DFT results

Formula, System, Method, net Bader charge of the reacting Co atom at the TS [e], net Bader charge of the reacting C atom at the TS [e], net Bader charge of the reacting H atom at the TS [e]
bare Co(0001), "reaction Hf(NMe2)4 → C8H23HfN4* + H* (by C-H scission; Hf(NMe2)4 = tetrakis(dimethylamido)hafnium) at a full inhibitor layer of acetylacetone (enol) (bound by Hacac → C5H7O2* + ½ H2; 2.7 per nm²), less one molecule per cell,, 1.47 nm² cell", r2SCAN+rVV10, 0.08, 0.30, -0.19